Simulation summary

Pt₅V₄Ti (P4/mmm) by HSE06 hybrid DFT (remark: doubtful: it includes the strain energy of another functional's geometry) => formation enthalpy -0.72 eV/atom
GaIn₆P₃Sb₄ (Cm) by BEEF-vdW (remark: doubtful: it includes the strain energy of another functional's geometry) => formation enthalpy -0.10 eV/atom
TlNO₂ (P3₁21) by MS1 (remark: doubtful: it includes the strain energy of another functional's geometry) => formation enthalpy -0.33 eV/atom [experimental value: TlNO2 (cubic, Pm-3m): formation enthalpy = -142 kJ/mol (298 K)]
La2IrRhB2N2 (P-4m2) by optB88-vdW (remark: doubtful: it includes the strain energy of another functional's geometry) => formation enthalpy -1.21 eV/atom
Sr5Pt2Sn (I4/mcm) by r2SCAN meta-GGA => formation enthalpy -0.79 eV/atom
TaNb₂TiC₄ (P4/mmm) by vdW-DF3-opt1 => formation enthalpy -0.78 eV/atom
TiCo2NiSi2 (P21/m) by HSE06 hybrid DFT (remark: doubtful: it includes the strain energy of another functional's geometry) => formation enthalpy -0.49 eV/atom
CuTi₆Te₂ (P-62m) by HSE06 hybrid DFT (remark: doubtful: it includes the strain energy of another functional's geometry) => formation enthalpy -0.40 eV/atom